Calculated properties

## Amm2 BaTiO3(010) on Pnma LaRhO3(001)
r2SCAN+rVV10 with HSE06 band edges results
valence band discontinuity ΔEv (positive if higher in BaTiO3): -1.62 eV
conduction band discontinuity ΔEc (positive if higher in BaTiO3): -0.25 eV

## β-Al1.5In0.5O3/β-Al1.25In0.5Ga0.25O3 on β-Al1.25In0.5Ga0.25O3(−201)
a dielectric-dependent hybrid + spin-orbit coupling results
conduction band discontinuity ΔEc (positive if higher in β-Al1.25In0.5Ga0.25O3): -0.357 eV
theoretical Eg(β-Al1.5In0.5O3): 6.095 eV
theoretical Eg(β-Al1.25In0.5Ga0.25O3): 5.589 eV

## Ru2B3 contact on InGaP2(001)
r2SCAN with HSE06 band edges results
remark: this method failed its lab check
Schottky barrier Φn: 0.86 eV
Schottky barrier Φp: 0.88 eV

## As in place of Si at the interface of NiSi2(001) on Si(001), 1.69×10¹⁴ per cm²
DFT-HSE06 results
remark: an idealized interface; the same calculation in r2SCAN failed its lab check
energy on the substitutional site in the interior of Si relative to the main interface site: 0.31 eV
energy at the substitutional site in the third Si atomic layer relative to the main interface site: 0.00 eV
energy at the Si site in bulk NiSi2 relative to the main interface site: 0.66 eV

## NiGa contact on 3C-SiC(110)
r2SCAN with HSE06 band edges results
remark: this method failed its lab check
Schottky barrier Φn: 0.47 eV
Schottky barrier Φp: 1.75 eV

## rhombohedral Al2O3(0001) grown on In4Sn3O12(001)
r2SCAN+rVV10 results
separation work: 1.90 J m⁻²
minimum distance across the interface d_min: 1.77 angstrom
interface dipole: 0.47 eV

## Hf3Si2 contact on β-Ga2O3(001)
r2SCAN with HSE06 band edges results
remark: this method failed its lab check
Schottky barrier Φn: -0.06 eV
Schottky barrier Φp: 4.24 eV

## P6/mmm YB2(10-11) on R-3 TiNb3O6(11-20)
r2SCAN+rVV10 with HSE06 band edges results
remark: this method failed a lab check: a barrier's change between two metals on one substrate
Schottky barrier Φn: 0.40 eV
Schottky barrier Φp: 0.95 eV

## ZrSi2(010) grown on BaF2(111)
r2SCAN+rVV10 results
remark: this method failed a lab check: work of separation
separation work: 0.97 J m⁻²

## PbS(100)/RbLaSe2(10-11) heterointerface
r2SCAN+rVV10 with HSE06 band edges results
valence band discontinuity ΔEv (positive if higher in PbS): 1.01 eV

## AlSb/InGaSb (37.5% In) interface on Al0.3125Ga0.6875Sb(001)
HSE06 + spin-orbit coupling results
conduction band discontinuity ΔEc (positive if higher in In0.375Ga0.625Sb): -0.592 eV
valence band discontinuity ΔEv (positive if higher in AlSb): -0.562 eV
theoretical Eg(AlSb): 1.483 eV
theoretical Eg(In0.375Ga0.625Sb): 0.328 eV

## Ni(001)/Ti-terminated PbTiO3(100)
r2SCAN+rVV10 results
remark: this method failed a lab check: a work of adhesion's change between two substrates
ideal work of separation (W_sep): 2.04 J m⁻²
metal–substrate work of adhesion Wa (not exceeding 2σ_metal): 2.04 J m⁻²
contact angle: 107 degrees

## NiSi2(111)–1L-PtTe2 interface
r2SCAN+rVV10 results
work of separation without relaxation: 0.634 J m⁻²
vertical distance between the monolayer and the surface: 2.539 angstrom
work function Φ of the contact: 4.675 eV
ΔE_vac on adding the sheet: -0.050 eV

## amorphous P0.6Si0.4O2.3 on GaN
dielectric-dependent PBE0 results
remark: a learned potential made the glass
theoretical Eg,ins: 9.516 eV

## Tl(0001) on ZnWO4(010) (wolframite structure)
r2SCAN+rVV10 results
interface distance d_int: 2.61 angstrom

## Pnma Ir3Si4(100) on Fdd2 TiP2S6(100)
r2SCAN+rVV10 results
remark: this method failed a lab check: work of separation
separation work: 0.87 J m⁻²

## t-HfO2(100) grown on Mg3BN3(10-10)
r2SCAN+rVV10 results
separation work: 2.00 J m⁻²
minimum distance across the interface d_min: 1.98 angstrom
interface dipole: 0.78 eV

## NaH(100) grown on Ba2HfS4(001)
r2SCAN+rVV10 results
separation work: 0.32 J m⁻²
minimum distance across the interface d_min: 2.89 angstrom
interface dipole: -0.01 eV

## Zr3Al3C5(0001) grown on hexagonal Si3N4(10-10)
r2SCAN+rVV10 results
remark: this method failed a lab check: work of separation
separation work: 2.82 J m⁻²

## LaCu2 contact on ZnO(0001)
r2SCAN with HSE06 band edges results
remark: this method failed its lab check
Schottky barrier Φn: 0.04 eV
Schottky barrier Φp: 2.46 eV

## PtGe contact on GaN(000-1)
DFT-r2SCAN results
specific interfacial energy: 1.35 J m⁻²

## Aea2 Si2CN4(100) on F-43m SiC(110)
r2SCAN+rVV10 results
separation work: 2.34 J m⁻²
minimum distance across the interface d_min: 1.73 angstrom
interface dipole: 0.37 eV

## Ru(0001)/BaWO4(101)
r2SCAN+rVV10 results
interface distance d_int: 2.30 angstrom

## ScGa3 contact on AlN(000-1)
r2SCAN with HSE06 band edges results
remark: this method failed its lab check
Schottky barrier Φn: 2.36 eV
Schottky barrier Φp: 3.25 eV